DFT results

Crystal	Symmetry	System	Functional	Remark	Surface energy [J/m2]
Cs2RuOsC6N6(410)	Fm-3m	-	r2SCAN+rVV10	may be polar	0.89
magnesium hafnium boride (MgHf3B8)	P6/mmm	(10-11) face	DFT-r2SCAN	-	3.09
ZnB12C2(101)	Imma	-	DFT-r2SCAN	-	1.81
Cu2S	Pn-3m	(110) surface	r2SCAN+rVV10	may be polar	0.74
cesium rhodium telluride (CsRhTe2)	P6_3/mmc	(0001) face	r2SCAN+rVV10	-	0.44
niobium vanadium boride (Nb3VB8)	P6/mmm	(11-28) face	DFT-r2SCAN	-	2.14
Fe4RuSi5	R-3m	(10-14) surface, no spin	DFT-PBEsol	-	2.36
niobium iridium silicide (Nb6IrSi)	Pm-3	(110) face	DFT-r2SCAN	-	2.63
W2IrN	P-6m2	(10-10) surface	DFT-r2SCAN	-	3.06
lithium lead lutetium telluride (Li3Pb2Lu3Te8)	R-3m	(0001) face	r2SCAN+rVV10	-	0.26
Tc5Si3	P63/mcm	(11-22) surface	DFT-r2SCAN	-	2.38
titanium ruthenium germanide (TiRuGe)	P-62m	(11-21) face	DFT-r2SCAN	-	1.61